β-InSe, isolated sheet, layer count 2; r²SCAN+D3(BJ); mean NN distance 2.643 Å; thickness t measured between outermost atomic centres 13.81 Å; average interlayer spacing 8.488 Å
bcc In, (110) surface plane, 8.1 Å thick film; GGA-PBE; mean NN distance 3.254 Å; z_max − z_min of the slab's atomic positions 5.286 Å; shortest nearest-neighbor distance 3.254 Å
PtPdSe4 (P21/c, no. 14), (010) surface plane, 5.8 Å thick film; GGA-PBEsol; mean NN distance 2.387 Å; z_max − z_min of the slab's atomic positions 4.405 Å; shortest nearest-neighbor distance 2.345 Å
Au3AgIn (P3m1, no. 156), (11-20) surface plane, 4.6 Å thick film; GGA-PBE; mean NN distance 2.797 Å; z_max − z_min of the slab's atomic positions 2.790 Å; shortest nearest-neighbor distance 2.775 Å
Bi4Sb2Se9, sheet; GGA-PBEsol; mean NN distance 2.821 Å; thickness t measured between outermost atomic centres 6.931 Å; a 7.058 Å; unit-cell edge length b 12.22 Å; average distance from Sb to its 6 nearest neighbors 2.886 Å; average distance from Bi to its 6 nearest neighbors 2.945 Å
Ta2VC3 (Immm, no. 71), (001) surface plane, 18.3 Å thick film; LDA; mean NN distance 2.120 Å; z_max − z_min of the slab's atomic positions 16.73 Å; shortest nearest-neighbor distance 2.047 Å
VSnS3Se (P21/m, no. 11), isolated sheet, layer number N = 1; PBE+D3(BJ); mean NN distance 2.425 Å; thickness t measured between outermost atomic centres 3.070 Å; a 3.416 Å; unit-cell edge length b 6.390 Å
Ca3MnO4 (C2/m, no. 12), (010) surface plane, 6.6 Å thick film; GGA-PBEsol; mean NN distance 2.108 Å; z_max − z_min of the slab's atomic positions 5.007 Å; shortest nearest-neighbor distance 1.953 Å